Computed values

* bare Co(0001) surface, reaction Co(CO)3(NO) → Co(CO)2(NO)* + CO*, 0.84 nm² surface unit cell: r2SCAN+rVV10 d$_{TS}$(Co–C) of the bond cleaved in the reaction 2.51 Å, lower limit of the transition-state imaginary frequency 75 cm^-1